Computed values

GGA-PBEsol gives SnCs2BrCl3I2 [Fmm2] (+3% biaxial strain in the (100) plane, other dimensions held) a computed minimum direct band gap of 1.085 eV. r2SCAN+rVV10 gives Ca2InO3F [P4/nmm] a computed minimum direct band gap of 3.734 eV. HSE gives ZrBaAs2O8 [P-3m1] a computed minimum direct band gap of 5.694 eV. r²SCAN predicts that PbCs2Br6 [Fm-3m] has a computed minimum direct band gap of 0.618 eV. rSCAN predicts that Si2S3O [C2] (+3% biaxial strain in the (010) plane, other dimensions held) has a computed minimum direct band gap of 3.752 eV. SOGGA11-X gives In3GaAl2P6 [Pmm2] a computed minimum direct band gap of 4.009 eV. HSE gives Cd8S6SeTe [R3m] a computed minimum direct band gap of 0.545 eV and a hole effective mass (harmonic mean over directions) of 0.334 m0. DD-r2SCANH predicts that zinc-blende BeSe [F-43m] (+3% biaxial strain in the (001) plane, other dimensions held) has a computed minimum direct band gap of 5.385 eV. When unstrained BeSe (zincblende, F-43m) is measured, the smallest direct gap is 5.5 eV (direct gap at zone centre). HSE06+D3(BJ) predicts that GaInTe3 [Cmc21] (+4.5% uniaxial strain along [100]) has a computed minimum direct band gap of 0.994 eV, a strain energy per atom of 10.52 meV per atom and a uniaxial stress (tension positive) of 2.355 GPa. GFN1-xTB (tight binding) predicts that ZrMoS4 [Pmmn] (remark: doubtful: it relaxed to a cell whose proportions differ from the given one's by over 8%) has a computed minimum direct band gap of 0.229 eV. CAM-B3LYP predicts that Tl2MgSiSe4 [I-42m] (+1% biaxial strain in the (001) plane) has a computed minimum direct band gap of 3.594 eV. DFT-LDA gives wurtzite AlN [P63mc] (-0.5% uniaxial strain along [0001]) a computed minimum direct band gap of 4.632 eV. As measured, unstrained AlN (wurtzite, P63mc) has a band gap of 6.2 eV (300 K, direct). GGA-PBEsol gives In2ZnS2Se2 [C2] a computed minimum direct band gap of 1.084 eV. GGA-PBEsol gives ZrBa2GeO6 [Fm-3m] a computed minimum direct band gap of 3.901 eV. HSE predicts that In3BP4 [R3m] (on the lattice of Ga3BP4) (remark: doubtful) has a computed minimum direct band gap of 0.570 eV. r2SCAN-L predicts that SnSi2Ge3 [I-4m2] (-2% uniaxial strain along [001]) has a computed minimum direct band gap of 0.363 eV.